[r2SCAN] NiMnZr8 [C2/m, monoclinic], 1:1 superlattice (remark: doubtful: the cells may differ in a second way, such as a distortion that only some of them made, so their differences needn't come from the stated change): average distance between Ni and its 8 nearest neighbours = 2.782 Å